{"formula": "SiO₂ on 4H-SiC(0001) and (000-1)", "case": "Si atom (bonded to 3 O at 1.60 to 1.61 Å and 1 F at 1.60 Å; bonded to the added F; 2.6 Å into the amorphous SiO2 from the interface at the Si face (0001) of 4H-SiC) at an O vacancy with added F (charge 0; spin moment 1 μB; 1.0 Å into the amorphous SiO2 from the interface at the Si face (0001) of 4H-SiC) in a stack", "xc": "r²SCAN ΔSCF on HSE06 geometries", "remark": "atoms' shifts narrowly missed their lab check; one small model of the interface; the mean of any spin-split line; the frozen core made Si's shifts 12% too large in test molecules; includes this model's interface dipole", "core-level Si 2p binding-energy shift (relative to the mean line inside the 4H-SiC without the defect) [eV]": 3.14}
{"formula": "SiO₂/Si(001) (biaxial strain: 1.5%, compressive)", "case": "Si atom (bonded to 4 Si at 2.35 to 2.56 Å; 3.5 Å from the defect's centre; 7.6 Å into the Si from the interface) at a Si vacancy (charge 0; 7.7 Å into the Si from the interface) in a stack", "xc": "PBEsol ΔSCF on HSE06 geometries", "remark": "atoms' shifts narrowly missed their lab check; one small model of the interface; the frozen core made Si's shifts 12% too large in test molecules", "core-level Si 2p binding-energy shift (relative to the same atom without the defect) [eV]": 0.13, "initial-state part of the Si 2p shift (relative to the same atom without the defect) [eV]": 0.31, "final-state (screening) part of the Si 2p shift (relative to the same atom without the defect) [eV]": -0.18}